Task: estimate the B3LYP-D4/C-PCM result for the second transition state in the aqueous cleavage of the Ge-N bond of GeF3-NH2 (a cluster model of the oxidised surface of a nitride of Ge) by OH⁻ (3 further explicit waters, etchant at 1 mol/L, associative path; at this point: Ge-O forms).
Answer: Ge-N distance (bond to the leaving group) 1.867 Å, magnitude of the imaginary frequency 84 cm-1, Ge-O distance (forming bond) 2.735 Å and angle between the forming bond and the bond to the leaving group 80 degrees